PBE0-D3(BJ)//ωB97X-D3(BJ) gives the CoO + F⁻ channel of DEA to gaseous CoOF (remark: not checked against measurements) a 0 K thermochemical threshold energy of 1.80 eV. LDA predicts that polar orthorhombic (Pca21) HfO2 with In on 6.25% of the cation sites and Ta on 6.25% of the cation sites (stress-free, one quasi-random Hf28In2Ta2O64 cell, single domain, axis 1 the long one and 3 along the polarization as counted from fluorite) (remark: not checked against measurements) has a stiffness matrix element C11 of 412 GPa, a stiffness matrix element C22 of 411 GPa, a stiffness matrix element C33 of 395 GPa, a stiffness matrix element C23 of 140 GPa, a stiffness matrix element C13 of 129 GPa and a stiffness matrix element C12 of 168 GPa. optB88-vdW//rev-vdW-DF2 predicts that the reaction NiCl* + H* → Ni* + HCl* on Ni-terminated δ-Ni2Si(100) (axes b < a < c) (remark: this method puts whole depositions too far uphill) has an energy of reaction with all species adsorbed separately of 1.09 eV. ωB97M-V//ωB97X-D3(BJ) gives gaseous W(O)Me2 (name: dimethyloxotungsten) a W 5d weight in the excess-electron MO of the relaxed anion of 64 %, a W 6s weight in the excess-electron MO of the relaxed anion of 30 % and a root-mean-square radius of the excess electron's orbital at the optimized anion geometry of 1.8 Å. r2SCAN+rVV10 on rescaled rev-vdW-DF2 geometries gives outward diffusion of O at the Si-terminated IrSi(011) surface (axes b < a < c, 1.3 O atoms/nm², from its most stable site up to 2.15 Å deep to that on the surface) (remark: not checked against measurements) an overall activation barrier E$_a$ (not ZPE-corrected) of 0.95 eV. optB88-vdW//rev-vdW-DF2 predicts that Ru(dmbd)(CO)3 adsorbed on Ru(0001) precovered with 0.6 dmbd per nm² (1.59 nm² cell, dmbd: 2,3-dimethylbutadiene) (remark: the same calculation in rev-vdW-DF2 missed its lab check on clean surfaces; a ligand is bound by another atom than usual) has a ΔE$_{ads}$ (negative for stable adsorption) of -3.70 eV. ωB97M-V//ωB97X-D3(BJ) predicts that gaseous Ru(acac)(CO)⁺ (cation of: (acetylacetonato)(carbonyl)ruthenium) has a multiplicity of the electronic ground state of 1. HSE06 predicts that a P$_\text{O}$ center in alpha-quartz SiO$_2$ (charge 0, spin 1/2, about C1 symmetry, nucleus: O with 2 Si at 1.61 Å, 2.97 Å from the atom with the most spin) has a ¹⁷O isotropic hyperfine coupling constant of -10.4 MHz, an A$_{dip}$(¹⁷O) (A∥ = A$_{iso}$ + 2A_dip) of -2.18 MHz, a ¹⁷O quadrupole coupling constant of -5.58 MHz, a nuclear quadrupole coupling asymmetry η of 0.12, a net unpaired spin inside the atomic Voronoi polyhedron of 0.019 electrons and an integrated s spin density inside the atomic PAW sphere of 0.001 electrons.